{"formula": "orthorhombic ZnMn2O4 (zinc manganite)", "sg": "Imma", "case": "-0.5% isotropic strain within the (001) plane", "xc": "MS2", "calculated E_gap [eV]": 0.2, "observed": "ZnMn2O4 (spinel, I41/amd): band gap 1.7 eV (p-type)"}